DFT results

In<sub>3</sub>AgCa<sub>3</sub>Si<sub>2</sub> [P-62m] / r2SCAN / absorption cross section per unit volume of a small sphere in water from 400 to 700 nm: 14 μm²/μm³ / absorption cross section per unit volume of a small sphere in water from 700 to 1350 nm: 3.8 μm²/μm³
Zn<sub>3</sub>MgSc<sub>2</sub> [P4/mmm] / r2SCAN / absorption cross section per unit volume of a small sphere in water from 400 to 700 nm: 18 μm²/μm³ / absorption cross section per unit volume of a small sphere in water from 700 to 1350 nm: 4.5 μm²/μm³